Computed values

the protonolysis reaction RuH₂F₃(g) + H₂(g) → RuH₃F₂(g) + HF(g) was studied in ωB97M-V//ωB97X-D3(BJ) (remark: this method missed its lab check on transition metals' reaction enthalpies; a species has a lower, rearranged form; a species is a high-lying doublet, not what would really form), where its reaction enthalpy ΔH_r (298 K) equals -149.8 kJ mol⁻¹, its reaction free energy ΔG at 100 °C and 1 bar equals -160.2 kJ mol⁻¹, its reaction free energy ΔG at 200 °C and 1 bar equals -163.1 kJ mol⁻¹, its reaction free energy ΔG at 300 °C and 1 bar equals -165.9 kJ mol⁻¹ and its reaction free energy ΔG at 400 °C and 1 bar equals -168.7 kJ mol⁻¹. a short-circuited capacitor of tetragonal P4mm BaTiO₃ (001) between a SrO-terminated SrRuO₃(001) bottom electrode and a Pt(001) top electrode (17 cation planes ending in TiO₂, cubic perovskite SrRuO₃ and fcc Pt electrodes coherently matched to the film, abrupt single-domain model, P pointing from the top interface toward the bottom) was studied in PBEsol with a finer k-mesh on r²SCAN+rVV10 geometries (remark: the same calculation in HSE06 missed its lab check; sensitive to spin; a band edge is near the Fermi level in r2SCAN+rVV10, so carriers may spill into the film), where its φ_Bn at the interface where P points from the electrode into the film equals 0.25 eV, its electron Schottky barrier height with polarization pointing toward the interface equals 0.02 eV, its hole Schottky barrier height with polarization pointing away from the interface equals 1.57 eV and its hole SBH at the interface on the head side of the polarization vector equals 1.80 eV.